Within r²SCAN+rVV10, 5-atom Ni cluster on α-SiO2(101) (cristobalite) with a surface F density of 4.9 nm⁻² (unreacted with the surface) (remark: this method missed its lab check; a lower flat form between the capping groups may have been missed) is found to have an energy of the heaped or upright form less the flat-lying form of -1.44 eV.
Within DFT (PBEsol), a 2-atom Ir cluster on TiN(111), with a full layer of O in the places of the next N, and H on one O in three (unreacted with the surface) (remark: the same calculation in r2SCAN+rVV10 missed its lab check; rests on an intact structure that is metastable against reacting with the surface; an idealized termination) is found to have an energy of the heaped or upright form less the flat-lying form of 0.30 eV.
2-atom Mo cluster on a free-standing MoS2 monolayer with 1/16 of the top-layer S atoms removed (unreacted with the surface) was studied in HSE06+D3(BJ)//r²SCAN+rVV10 (remark: the same calculation in r2SCAN+rVV10 missed its lab check; only one of the forms has an atom in the vacancy; rests on an intact structure that is metastable against reacting with the surface; the program warned about an electronic state; the flat form isn't level), where its energy of the heaped or upright form less the flat-lying form equals 2.94 eV.
Within r²SCAN+rVV10, adsorbed Sb cluster of size n = 2 on Si(111) whose top Si atoms each carry one H (unreacted with the surface) (remark: this method missed its lab check; rests on an intact structure that is metastable against reacting with the surface) is found to have an energy of the heaped or upright form less the flat-lying form of 0.03 eV.
Within DFT (PBEsol), a 2-atom Pt cluster on Ru(0001) (unreacted with the surface) (remark: the same calculation in r2SCAN+rVV10 missed its lab check) is found to have an energy of the heaped or upright form less the flat-lying form of 2.83 eV.
Within DFT (PBEsol), Ti_2 cluster supported on a WSe2 monolayer (unreacted with the surface) (remark: the same calculation in r2SCAN+rVV10 missed its lab check) is found to have an energy of the heaped or upright form less the flat-lying form of 1.21 eV.